Calculations on ordered Sn0.375Si0.625 (P-43m) with r2SCAN+rVV10 (remark: doubtful: it includes the strain energy of another functional's geometry) yield a mixing enthalpy (reference states: Si and Sn, both in space group Fd-3m) of 143.7 meV atom⁻¹.
With DFT (PBE), we obtain for a (110)-oriented surface of β-gallium nitride (7.9 Å slab) (remark: doubtful: it includes the strain energy of another functional's geometry) a specific surface energy of 1.83 J/m^2.